First-principles data

* triclinic C₄H₁₄N₂O₁₀Te₂V₂ (P-1): r2SCAN+U+rVV10 electron effective mass for density of states calculations 8.1 m₀, effective density of states in the conduction band at 300 K 5.8e+20 per cm³, ΔE to next CB 0.08 eV, hole effective mass mh* 4.2 m₀, hole density-of-states effective mass 6.5 m₀, effective density of states in the valence band at 300 K 4.2e+20 per cm³
* monoclinic Ba₂PuTaO₆ (C2/m): r2SCAN electron effective mass for density of states calculations 7.8 m₀, effective density of states in the conduction band at 300 K 5.5e+20 per cm³, separation between the lowest conduction band and the next one of the same spin 0.00 eV, hole density-of-states effective mass 30 m₀, effective density of states in the valence band at 300 K 4.1e+21 per cm³, ΔE to next VB (same spin) 0.06 eV